DFT results

otherwise H-covered Si(001)-2×1, band of the antisymmetric Ge-H stretch of GeH3 bonded to Ge (2 modes per cell) at the reacting site before the step GeH3* → GeH* + H2(g) (at the two atoms of one dimer (Ge-GeH3 and Ge-H)), 2.4 nm² cell | rev-vdW-DF2 | intensity-weighted band center in the harmonic approximation 2070 cm^-1
α-quartz SiO2 [P3221], C on Si's site next to interstitial Na, charge +1, C1 symmetry, local vibrational mode: the 2nd highest of 5, in a phonon gap | r2SCAN (remark: its lab check passed, but had no case like this) | wave number within the harmonic approximation 989 cm^-1 | harmonic LVM frequency (defect carbon as ¹³C instead of ¹²C) 974 cm^-1